DFT results

formula & symmetry & method & result \\
\hline
La$_3$Ag$_4$Ga$_2$ & No. 12 & DFT (r2SCAN) & electrons per atom (filled shells, La 5d) 2.2; band centre from the Fermi level (filled shells, La 5d) -2.09 eV; electrons per atom (filled shells, La 4f) 0.2; band centre from the Fermi level (filled shells, La 4f) -1.50 eV; electrons per atom (filled shells, Ag 4d) 9.7; band centre from the Fermi level (filled shells, Ag 4d) -5.10 eV \\
Mg$_3$Ir$_4$Ga$_4$ & No. 71 & DFT (r2SCAN) & mean Bader charge (Mg) 1.61 e; mean Bader charge (Ir) -1.70 e; mean Bader charge (Ga) 0.49 e \\